diamond cubic Si, Re interstitial defect, charge 0, spin 1/2, about D2 symmetry, nucleus: Si with 4 Si at 2.35 to 2.36 Å, 4.5 Å from the atom with the most spin, mean of 4 alike, the lower in axial coupling's size of 2 such by r2SCAN on HSE06 geometries (remark: the isotropic part lacks core polarization) => Si-29 contact hyperfine constant -9.30 MHz, axial component b of the ²⁹Si hyperfine tensor (A∥ = a + 2b) -0.49 MHz
4H-SiC, Ag at the Si position, 4H polytype, charge -2, spin 1/2, on the hexagonal site of Si, about C1 symmetry, nucleus: Si with 4 C at 1.84 to 1.90 Å, 1.84 Å from the atom with the most spin by HSE06 (remark: rough, as it's sensitive to the k-mesh; the isotropic part lacks core polarization) => Si-29 contact hyperfine constant 22.1 MHz, axial component b of the ²⁹Si hyperfine tensor (A∥ = a + 2b) -0.72 MHz